crystal	symmetry	system	method	remark	result
amorphous Ga-Zn mixed oxide with a molar Ga-to-Zn ratio of 5:1	-	O atom (of a hydroxyl; neighbours Ga at 1.83 Å (which has 4 O), Ga at 1.92 Å (3 O); H at 1.054 Å; 1.05 Å from the defect) at interstitial H (charge -1; as a hydroxyl; nearest metals Ga at 2.3 Å, Ga at 2.4 Å, Ga at 2.6 Å, Ga at 2.7 Å and Zn at 3.1 Å)	HSE06 ΔSCF on r²SCAN geometries	a learned potential made the glass; metals trap two of the electrons; without the cell's charged background, about 0.2 eV higher per unit of positive charge	O 1s core-level shift (CLS) from the mean O binding energy in the pristine film 0.81 eV
amorphous In-Ga-Zn-O (In:Ga:Zn = 3:2:1)	-	O atom (bonded to 3 In; 3.48 Å from the defect) at an O vacancy with one H 2.4 Å away (charge -1; as H on metal; the missing O was bonded to 1 In, 1 Ga and 2 Zn; the metals nearest to the vacant site are In at 1.7 Å, In at 1.9 Å, Ga at 2.5 Å, In at 2.5 Å and In at 3.4 Å)	LAK on r²SCAN geometries	such values missed their lab check; a learned potential made the glass; it may ionize in a larger cell; metals trap two of the electrons, and in HSE06 such forms are almost never as stable as charge +1	¹⁷O quadrupolar coupling constant C_Q 3.57 MHz
V(N(CH₃)₂)3(SiH₃) + HN(CH₃)₂ product channel of the gas-phase V(N(CH₃)₂)4 + SiH₄ reaction	-	-	ωB97X-D3(BJ)	-	entropy change of the reaction at 298 K and 1 bar 55.6 J/(mol K); vibrational zero-point term in Δ_rH 9.6 kJ mol⁻¹
surface reaction HCOOH(ads) → HCOO(ads) + H(ads) on Cp-covered Rh(211) (1.7 Cp nm⁻²)	-	surface cell area 1.78 nm²	optB88-vdW//rev-vdW-DF2	the same calculation in rev-vdW-DF2 missed its lab check on clean surfaces' barriers; the search may have missed a lower arrangement of the layer	activation energy from the adsorbed reactant 0.27 eV; E_TS − E(separately adsorbed products) 1.21 eV
α-cristobalite SiO2(101) with 4.9 single silanols per nm²	-	band of the Si-O stretch of OH bonded to Si (the higher in wavenumber of 2 such; one mode per cell) at the reacting site after the step O-H* + Hf(MeCp)2Me(OMe) → O-Hf(MeCp)Me(OMe)* + MeCpH, 1.6 nm² cell	rev-vdW-DF2	not checked against measurements; the product may have lower forms	IR intensity per cell with the field normal to the surface 57 km/mol
the reaction Ru(CO)2* → Ru(CO)* + CO* on Ru/Si-terminated CsCl-type RuSi(110) precovered with 8.2 SiCl per nm²	-	0.97 nm² cell	RPBE//rev-vdW-DF2	the layer rearranges into a higher form than its reference, and a lower one may exist; the layer rearranges into a lower form than its reference; the layer has a lower arrangement that the search missed; the barrier may be too high, as the path starts above the reactants' lowest state; the surface itself rearranges; the search may have missed a lower arrangement of the layer; the layer is metastable; no saddle was found on the path	peak energy of the proposed pathway relative to the adsorbed products at infinite separation 3.37 eV
3C-silicon carbide	F4̄3m	substitutional O on the C site next to C on the Si site (OC–CSi), 3C polytype, charge +2, C3v symmetry, local vibrational mode: the only one, 2-fold degenerate	PBEsol at r²SCAN's lattice	may lie within the host's longitudinal optical band	harmonic vibrational frequency 1032 cm^-1
cubic aluminum arsenide	-	interstitial H atom next to substitutional Be on the Al site (Hᵢ–Be_Al), charge 0, atom: Be with 3 As at 2.23 Å, part of the defect	r²SCAN ΔSCF	such values missed their lab check, which had only other elements; one k-point can split like atoms by about 0.3 eV; less sure, as charge may have moved towards the hole	Be 1s core-level shift with respect to Be_Al in the -1 charge state 0.78 eV
zinc-blende gallium(III) arsenide	F4̄3m	Ga vacancy defect next to substitutional Se on the As site (VGa–SeAs), charge 0, spin 1, about Cs symmetry, nucleus: Ga with 4 As at 2.44 to 2.47 Å, 2.44 Å from the atom with the most spin, mean of 2 alike	PBEsol on HSE06 geometries	the ground state is unsure	Voronoi atomic spin population ρ 0.015 electrons
amorphous Al₂O₃ film on amorphous InGa₃Zn₂O₈	-	O atom (bonded to 1 Al at 1.77 Å, 1 Zn at 1.94 Å and 1 In at 2.14 Å; 2.5 Å from the defect's centre; 1.8 Å into the amorphous InGa3Zn2O8 from the interface) at N on O's site with added H (charge 0; 1.0 Å into the amorphous InGa3Zn2O8 from the interface) in a stack	r²SCAN ΔSCF on HSE06 geometries	atoms' shifts narrowly missed their lab check; one small model of the interface	O 1s core-electron binding energy shift (ΔCEBE), zeroed at the interior average of the amorphous InGa₃Zn₂O₈ film without the defect -0.63 eV
amorphous In-Ga mixed oxide with a molar In-to-Ga ratio of 1:1	-	O atom (neighbours Ga at 1.85 Å (which has 4 O), In at 2.10 Å (5 O), In at 2.18 Å (6 O); 3.98 Å from the defect) at an O vacancy (charge +2; the missing O was bonded to 3 Ga; nearest metals Ga at 2.0 Å, Ga at 2.2 Å, Ga at 2.3 Å, Ga at 3.2 Å and In at 3.5 Å)	HSE06 ΔSCF on r²SCAN geometries	not checked against measurements; a learned potential made the glass; without the cell's charged background, about 0.2 eV higher per unit of positive charge	O 1s core-level shift (CLS) from the mean O binding energy in the pristine film -0.15 eV
pristine Si(100) in the p(2×2) buckled-dimer reconstruction after an uptake of 3.4 HBr nm⁻²	-	recoil ejection of H from the surface, H coordinated to 1 Si of the surface and sitting 0.62 Å below the top atom, one run after a 3.719 eV kick straight out along the normal, lateral cell area 1.18 nm², 0 K	r²SCAN molecular dynamics	-	upward displacement of the H atom at 2.13 fs 0.53 Å; upward displacement of the H atom at 4.96 fs 1.05 Å; upward displacement of the H atom at 9.25 fs 1.56 Å; upward displacement of the H atom at 15.35 fs 2.05 Å
the reaction Si3H8* → SiH3SiH2SiH2* + H* on Si-terminated NbSi2(10-12) precovered with 9.1 Cl per nm²	-	1.53 nm² cell	r²SCAN+rVV10//rev-vdW-DF2	the same calculation in rev-vdW-DF2 missed its lab check on clean surfaces' barriers; the layer has a lower arrangement that the search missed; the surface itself rearranges; the layer rearranges into a higher form than its reference, and a lower one may exist; the search may have missed a lower arrangement of the layer; may include a further rebuilding of the surface; the barrier may be far too high, as the top wasn't joined to the reactant; getting through the layer probably has a higher barrier; no saddle, as the path falls straight to the products; further bonds break past the saddle	peak energy of the proposed reaction pathway with respect to the gaseous reactant 0.19 eV
amorphous In-Ga-Zn-O (In:Ga:Zn = 5:1:3)	-	Ga atom (bonded to 4 O; to 5 O without the defect; 3.56 Å from the defect) at an O vacancy holding one H (charge -1; as H on metal; the missing O was bonded to 2 In and 2 Zn; nearest metals In at 1.7 Å, In at 2.0 Å, Zn at 2.3 Å, Zn at 2.9 Å and Ga at 3.6 Å)	r²SCAN	not checked against measurements; a learned potential made the glass; it may ionize in a larger cell; metals trap two of the electrons, and in HSE06 such forms are almost never as stable as charge +1; without the cell's charged background, about 0.2 eV higher per unit of positive charge; with the core hole its sign may differ	initial-state Ga 1s core-level shift (CLS) from the mean Ga binding energy in the defect-free film -0.18 eV; initial-state Ga 1s core-level binding energy shift relative to the same atom in the defect-free structure 0.09 eV
a Si vacancy with added H near the interface of HfO2/SiO2 on Si0.75Ge0.25(001) strained to Si	-	3.1 Å into the Si0.75Ge0.25 from interface 1, the upper (001) face of Si0.75Ge0.25 against SiO2	HSE06	one site in one model; not checked against measurements	binding energy of H relative to a free H atom (positive if bound), charge state +1 before and after binding 3.32 eV; binding energy of H relative to a free H atom (positive if bound), charge state 0 before and after binding 3.29 eV; binding energy relative to an isolated H atom (positive if bound) with the Fermi level at the valence band maximum of Si₀.₇₅Ge₀.₂₅ 3.29 eV
N on Si's site with added H near the interface of nitrided SiO2 on Si(001)	-	2.6 Å into the Si from interface 1	r²SCAN	one site in one model; one charge is only metastable; the passivant doesn't stay bonded at the defect; includes a wider rearrangement of the stack; the same calculation in HSE06 missed its lab check	ε(+2/+1) − E_VBM, Si -0.25 eV
β-Si₃N₄(0001) terminated with 6.0 NH₂/nm² and 6.0 NH/nm²	-	etch step (*N)2SiF2 + HF(g) + HF(g) → (*N)SiF3 + *NH + HF(g) (HF breaking the Si-N back bond, with a second HF as the proton's relay; once the site has reacted with 1 HF; the site also has a dative bond to *NH2), 1.50 nm² surface cell	RPBE//r²SCAN+rVV10	not checked against measurements; a proton is already shared or passed in the adsorbed state	E_coads of both molecules before reaction (negative if bound) -1.00 eV
Pca2₁ Hf₀.₅Zr₀.₅O₂ with 3.12% Ba on cation sites, compensated by vacancies on 1.56% of O sites	-	(111) epitaxial film, biaxial strain of +2%, alloy modelled by one Zr₁₆Hf₁₅BaO₆₃ SQS, spatially uniform switching where the spacer layers turn polar and the polar layers turn into spacers	r²SCAN	the same calculation in r2SCAN+rVV10 missed its lab check; another path to the same state is lower; real films switch at far lower fields	E_c (intrinsic, max. path slope, forward) 9.2 MV/cm; homogeneous-switching coercive field from the path's steepest slope, backward 8.9 MV/cm
homogeneous gas reaction in which Rh(CH₂CHCH₂)(CO)₂ oxidatively adds CH₄ to afford RhH(CH₂CHCH₂)(CH₃)(CO)₂	-	-	ωB97M-V//ωB97X-D3(BJ)	this method missed its lab check on transition metals' reaction enthalpies; a species has a lower, rearranged form	molar reaction enthalpy Δ_rH at T = 298 K 112.6 kJ mol⁻¹; molar Gibbs energy change on reaction at 100 °C and a pressure of 1 bar 166.8 kJ mol⁻¹; molar Gibbs energy change on reaction at 200 °C and a pressure of 1 bar 181.1 kJ mol⁻¹; molar Gibbs energy change on reaction at 300 °C and a pressure of 1 bar 195.1 kJ mol⁻¹; molar Gibbs energy change on reaction at 400 °C and a pressure of 1 bar 208.8 kJ mol⁻¹
amorphous In-Ga-Zn-O (In:Ga:Zn = 4:1:1)	-	In atom (bonded to 5 O; 3.72 Å from the defect) at an O vacancy holding one H (charge +1; as H on metal; the missing O was bonded to 3 In; nearest metals In at 2.1 Å, In at 2.2 Å, In at 2.2 Å, In at 3.0 Å and In at 3.5 Å)	LAK on r²SCAN geometries	such values missed their lab check, which had only other elements; a learned potential made the glass	quadrupole coupling constant C_Q of ¹¹⁵In 286 MHz
HCO coadsorbed with acac on Ru(101̄5) (acac preadsorbed at 1.8 nm⁻²)	-	1.69 nm² cell, acac: acetylacetonate	rev-vdW-DF2	-	nearest-neighbour C_ads–Ru_surf distance 1.94 Å; nearest-neighbour O_ads–Ru_surf distance 2.08 Å; C–H bond length in the adsorbate 1.12 Å; C–O bond length in the adsorbate 1.28 Å
SiMe4 adsorbed on Ge(100)-(2×1), with one OH and one H on each dimer, and every OH on the same side of the row	-	coverage 0.78 per nm², intact	HSE06-D3//r²SCAN+rVV10	not checked against measurements	adsorbate binding energy E_b (more negative = stronger binding) -0.45 eV
H-covered Ge(001)-2×1	-	reaction BH3(g) + H* → BH2* + H2(g) (exchange with a surface group; the two bonds swap partners) at a surface Sn atom next to Ge, 2.56 nm² cell	r²SCAN+rVV10	-	ΔZPE_ads before reaction 0.13 eV; ZPE contribution to the overall reaction energy, with reactants and products both at infinite separation -0.07 eV
monoclinic hafnium dioxide	P2₁/c	substitutional Ti on the Hf site next to substitutional F on the O site (TiHf–FO), charge 0, spin 1/2, on the O site with 3 Hf at a mean 2.08 Å, about C1 symmetry, nucleus: Hf with 7 O at 2.04 to 2.25 Å, 3.32 Å from the atom with the most spin	DD-PBE0 on HSE06 geometries	hardly checked against measurements for such a metal; the isotropic part lacks core polarization	isotropic hyperfine coupling constant of ¹⁷⁷Hf 6.08 MHz; ¹⁷⁷Hf anisotropic hyperfine parameter b (A∥ = a + 2b) 0.26 MHz
unsupported orthorhombic GeO₂(001) film (α-PbO₂ type, Pbcn, 6 cation layers)	-	hkl for a 4.3 × 5.3 × 4.8 Å cell, 2×1 in-plane cell, +2 H₂O per face per 46 Å²	LDA on r²SCAN+rVV10 geometries	not checked against measurements	E − E(bulk P42/mnm rutile + free H₂O) at 0 K 159.7 meV per cation; relative energy of the corresponding bulk phase (bulk rutile, P42/mnm, taken as zero) 91.3 meV per cation
F-terminated α-Al₂O₃(0001) (10.2 F/nm²)	-	ligand transfer F* + In(CH3)3 → CH3* + InF(CH3)2, which hands CH3 to a top Al atom (originally bonded to 2 O and 2 F), 1.37 nm² surface cell	r²SCAN+rVV10	the starting site has a lower form	zero-point energy correction to the pre-reaction adsorption energy 0.09 eV; ZPE(separated products) − ZPE(separated reactants) 0.01 eV
interstitial O in amorphous In-Ga-Zn oxide (In:Ga:Zn = 1:4:1)	-	mean over sites	HSE06	a learned potential made the glass; not checked against measurements; it may sooner change its charge at most sites; a lower hop is often missed	lowest single-hop barrier (charge 0, the O-O bond passes to another pair of O) 1.41 eV
SiO₂ on strained Si₀.₅Ge₀.₅(001), lattice-matched in-plane to Si	-	Si dangling bond (backed by two Si and one Ge, a centre of the Pb family) with added H near the interface, z = 0.9 Å into Si₀.₅Ge₀.₅, with z = 0 at interface 1	HISS	one site in one model; shallow levels aren't counted; a lower structure may be missing	charge state with the lowest formation energy at every Fermi level in the Si₀.₅Ge₀.₅ gap 0.00 e
aqueous [RuO2(C6H6O7)(H2O)]	-	trigonal bipyramidal, triplet, ligand bound by 1 alcohol O and 1 carboxyl O, protonated at carboxyl O ×2; ligand, in any protonation state: citrate	B3LYP-D4/C-PCM with no outer waters	-	bond length between ruthenium and the ligand's alcohol O 1.866 Å; Ru-O(carboxy) bond length 1.991 Å; Ru–O(oxo) bond distance 1.711 Å; Ru–OH2 bond length 2.123 Å
β-ZrF4(-111)	-	reaction Zr(NMe2)2* + F* + Ga(NMe2)3(g) → Zr(NMe2)3* + GaF(NMe2)2(g) at a top Zr atom (originally bonded to 6 F), 1.80 nm² cell	ωB97M-V//r²SCAN+rVV10	not checked against measurements; a state may be metastable	reaction energy of the ligand's uptake 0.81 eV
amorphous In-Ga-Zn-O (In:Ga:Zn = 3:1:1)	-	Ga atom (bonded to 4 O; 3.40 Å from the defect) at an O vacancy holding two H (charge 0; as two H on metals; the missing O was bonded to 2 In and 1 Ga; nearest metals In at 1.8 Å, Ga at 2.0 Å, In at 2.9 Å, Zn at 3.1 Å and In at 3.3 Å)	r²SCAN	not checked against measurements; a learned potential made the glass; includes a lasting rearrangement of the glass; with the core hole its sign may differ	initial-state Ga 1s core-level shift (CLS) from the mean Ga binding energy in the defect-free film 0.04 eV; initial-state Ga 1s core-level binding energy shift relative to the same atom in the defect-free structure 0.07 eV
the reaction MoO2Cl2* → MoO2Cl* + Cl* on Mo(321) precovered with 12.6 NH per nm²	-	1.11 nm² cell	harmonic transition-state theory on rev-vdW-DF2	this method missed its lab check on clean surfaces' barriers; the saddle has no imaginary mode on a rigid slab; may be too fast, as any rise to the separated fragments isn't counted	log10 of the reactive sticking probability at 300 °C, assuming no blocking by the layer 0.0